According to r2SCAN, a neutral Se vacancy (site 2 of 2) in Bi3AsSe2 [C2/c] (36-atom cell) (remark: doubtful: the cells may differ in a second way, such as a distortion that only some of them made, so their differences needn't come from the stated change) has a mean outward displacement of first-shell atoms from the defect site of -0.453 Å and a maximum atomic displacement in the host lattice of 1.441 Å.
According to r2SCAN, NbRu3Ge2 [P4/mmm] has a formation energy of -0.26 eV atom⁻¹.
According to r2SCAN, a (010)-oriented monoclinic In2Ga3P2Sb3 surface [Cm] (4.2 Å film) has an E_vac − E_CBM of 3.62 eV.
At the r2SCAN+rVV10 level, W3Mo3Pt2 [P4mm] shows an average DOS within approximately ±0.4 eV of the Fermi level of 0.755 states/eV per atom.
According to r2SCAN, a Tl_{Cd} center in tetragonal Cu2CdSiS4 [I-42m] (1 in 5) has a M_tot per cell of 1 Bohr magnetons and a largest local spin magnetic moment μ_spin of 0.159 Bohr magnetons.
At the LDA level, a (11-20)-oriented rhombohedral NiCuAl3 surface [R3m] (6.9 Å film) shows an electron work function of 4.46 eV.
At the HSE06 level, a neutral V_{Zr} center (8-fold site) in monoclinic Zr3CoSi3 [C2/m] (42-atom cell, from the pure elements) (remark: doubtful: it includes the strain energy of another functional's geometry) shows a defect formation energy of 4.27 eV.
According to SCAN, a neutral H interstitial in Sr2Pt3Sn [R-3m] (24-atom cell, from the pure elements) (remark: doubtful: it includes the strain energy of another functional's geometry) has a defect formation energy of -0.22 eV.
According to PBEsol, a neutral N_{i} center in tetragonal Pt9Sn2Sb [P4/mmm] (24-atom cell, from the pure elements) has a defect formation energy of 3.74 eV.
According to HSE06, the (11-20) surface of YAgOSe [R-3m] (9.9 Å film) has a computed band gap of 1.87 eV.
According to HSE06, orthorhombic Cs2AuP [Cmcm] has a formation energy of -0.48 eV atom⁻¹.
According to HSE06+D3, monoclinic Ga4TeSeS2 [Pm] has an atomic volume of 25.2 Å³ per atom.
According to PBEsol+DMFT, tetragonal TiPtS4 [I41md] has a long-time d-shell moment in the paramagnet (maximum over sites) of 0.000 Bohr magnetons, a maximum equal-time d-shell moment of 1.469 Bohr magnetons and a quasiparticle mass renormalisation of 1.045.
At the PBEsol level, monoclinic FeMn2Pd2Ni3 [P2/m] (remark: not the ground state) shows a net spin moment of 1.58 Bohr magnetons per atom.
At the r2SCAN level, a neutral V_{Au} center in cubic Li2AuGe [F-43m] (32-atom cell) shows an average DOS within approximately ±0.4 eV of the Fermi level of 0.267 states/eV per atom.
According to r2SCAN, a (001)-oriented tetragonal Y2HfN3 surface [I4/mmm] (14.1 Å film) has an average DOS within approximately ±0.2 eV of the Fermi level of 0.269 states/eV per atom.
At the PBEsol+DMFT level, a thin (0001)-oriented layer of CoNi2 (about 12 Å thick ({111} on the underlying cubic axes)) shows a long-time d-shell moment in the paramagnet (maximum over sites) of 1.020 Bohr magnetons, a maximum equal-time d-shell moment of 1.668 Bohr magnetons and a quasiparticle mass renormalisation of 2.573.
According to HSE06, monoclinic Mg4Ti2SiGeN8 [Pm] has a theoretical density of 3.602 g cm⁻³, an average nearest-neighbor distance of 1.878 Å, a unit cell dimension a of 5.091 Å, a b-axis lattice constant of 6.425 Å, a lattice parameter c of 5.718 Å and an angle between the a and c axes of the conventional cell of 90.01 degrees.
At the SOGGA11 level, Sr5Au2Ag [Fmmm] shows an average DOS within approximately ±0.4 eV of the Fermi level of 0.707 states/eV per atom.
According to HSE06, monoclinic Sr2UAg2S5 [C2/m] has a computed band gap of 1.72 eV.
At the r2SCAN level, a (100)-oriented tetragonal Ti6RhCu surface [I4/mmm] (10.6 Å film) shows an average nearest-neighbor distance of 2.627 Å, a separation of the film's two opposite outermost atomic planes of 8.610 Å and a minimum atomic pair distance r_min of 2.511 Å.
According to r2SCANh, CuAgHgSiS4 [I-4] has an atomic volume of 20.6 Å³ per atom.
At the PBEsol level, a Fe_{Ge} center in LiNbO3-type ZnGeO3 (1 in 8) shows a substitutional energy of 2.14 eV.
At the HISS level, a (001)-oriented cubic SrPtIn surface [P213] (10.5 Å film) shows an average DOS within approximately ±0.2 eV of the Fermi level of 0.407 states/eV per atom.